{"compound": "H2 adsorbed on Mo(110) precovered with 12.5 CO per nm²", "system": "1.12 nm² cell", "method": "optB88-vdW//rev-vdW-DF2", "remark": "the same calculation in rev-vdW-DF2 missed its lab check on clean surfaces; it may split as it lands; it binds differently on the clean surface", "change in adsorption energy from the clean surface (positive if weaker) [eV]": 0.29}
{"compound": "Al(CH3)3 adsorbed on Al/Ni-terminated NiAl(110) precovered with 0.6 iPr-amd per nm²", "system": "1.64 nm² cell, iPr-amd: N,N'-diisopropylacetamidinate", "method": "rev-vdW-DF2", "remark": "this method missed its lab check on clean surfaces; the clean surface's cell may differ in width", "change in adsorption energy from the clean surface (positive if weaker) [eV]": -0.06}
{"compound": "NH3 on acac-precovered Ru(0001) (2.5 acac/nm²)", "system": "1.59 nm² cell, acac: acetylacetonate", "method": "r²SCAN+rVV10//rev-vdW-DF2", "remark": "the same calculation in rev-vdW-DF2 missed its lab check on clean surfaces; the clean surface's cell may differ in width", "change in adsorption energy from the clean surface (positive if weaker) [eV]": -0.18}
{"compound": "O2 on Rh(111) with 6.0 preadsorbed O atoms per nm²", "system": "1.01 nm² surface supercell", "method": "rev-vdW-DF2", "remark": "this method missed its lab check on clean surfaces; an adsorbed state may be short-lived", "change in adsorption energy from the clean surface (positive if weaker) [eV]": 0.35}
{"compound": "Cu(acac)2 adsorbed on Al-terminated θ-CuAl2(001) precovered with 2.7 CH3CH(CH2)CH3 per nm²", "system": "1.83 nm² cell, acac: acetylacetonate", "method": "RPBE//rev-vdW-DF2", "remark": "the same calculation in rev-vdW-DF2 missed its lab check on clean surfaces; the surface itself rearranges; it may split as it lands; a bond is so stretched that an adsorbate may be little more than its pieces; the search may have missed a lower arrangement of the layer", "change in adsorption energy from the clean surface (positive if weaker) [eV]": 2.13}
{"compound": "SiHCl2 adsorbed on Si-terminated tetragonal MoSi2(112) precovered with 12.1 O per nm²", "system": "1.24 nm² cell", "method": "RPBE//rev-vdW-DF2", "remark": "the same calculation in rev-vdW-DF2 missed its lab check on clean surfaces; the surface itself rearranges; an adsorbed state may be short-lived; the layer has a lower arrangement that the search missed; may include a further rebuilding of the surface", "change in adsorption energy from the clean surface (positive if weaker) [eV]": 1.08}
{"compound": "atomic H adsorbed on Ni/Si-terminated NiSi(111) precovered with 1.9 (Cp) per nm²", "system": "1.54 nm² surface supercell", "method": "optB88-vdW//rev-vdW-DF2", "remark": "the same calculation in rev-vdW-DF2 missed its lab check on clean surfaces; the clean surface's cell may differ in width", "change in adsorption energy from the clean surface (positive if weaker) [eV]": -0.04}
{"compound": "Ti(N(CH3)2)4 adsorbed on Si-terminated C54-TiSi2(111) precovered with 8.8 Si per nm²", "system": "1.82 nm² cell", "method": "RPBE//rev-vdW-DF2", "remark": "the same calculation in rev-vdW-DF2 missed its lab check on clean surfaces; the search may have missed a lower arrangement of the layer; it binds differently on the clean surface", "change in adsorption energy from the clean surface (positive if weaker) [eV]": -0.21}